Compound & Case & Functional & Remark & ¹⁷O quadrupolar coupling constant C_Q [MHz] \\
\hline
amorphous InGaZnO4 & O atom (bonded to 2 In, 1 Ga and 1 Zn; to 1 In and 2 Ga without the defect; 2.39 Å from the defect) at an O vacancy holding one H (charge -1; as H on metal; the missing O was bonded to 1 In and 2 Ga; nearest metals Ga at 1.5 Å, Zn at 1.6 Å, Zn at 2.3 Å, Ga at 2.5 Å and Ga at 3.0 Å) & HSE06 on r2SCAN geometries & such values missed their lab check; a learned potential made the glass; metals trap two of the electrons, and in HSE06 such forms are almost never as stable as charge +1 & -3.75 \\